Simulation summary

hybrid DFT (HSE06) predicts that a substitutional Se impurity at the Te site (site 1 of 5) in Ge$_8$S$_3$Te$_5$ [Pm] (1/10 substitution) has a computed widest gap near the Fermi level of 0.282 eV and a computed gap between filled and empty levels of 0.282 eV.
DFT (r2SCAN) predicts that AlPdCu$_5$La$_2$ [Cm] has a density of states within about 0.4 eV of the Fermi level of 0.546 states/eV per atom.
DFT (r2SCAN) predicts that a substitutional Nb impurity at the Ta site (site 1 of 2) in Mo$_{13}$Ta$_3$ [Amm2] (1/6 substitution) has a density of states within about 0.4 eV of the Fermi level of 0.493 states/eV per atom.
DFT (r2SCAN) gives Ti3Cr2C2N3 [R-3m] a density of states within about 0.4 eV of the Fermi level of 0.242 states/eV per atom, a spin polarisation near the Fermi level of -12.51 % and a largest spin moment on one atom of 2.347 μB.